Compound  Case  Method  Shortest bond length Si-Co [Å]  Longest bond length Si-Co [Å]  Shortest bond length Si-Si [Å]  Longest bond length Si-Si [Å]  Bond length Si-C (to the adsorbate) [Å]
bare CoSi2(111), ending in a Si-Co-Si trilayer  surface Si atom (bonded to 3 Co and 3 Si, and to 2 C of the adsorbate; 0.2 Å below the adsorbate-free surface's top heavy atom; one of 3 alike) beside intact adsorbed benzene, coverage 0.91 per nm²  r2SCAN+rVV10  2.13  2.22  2.50  2.60  2.07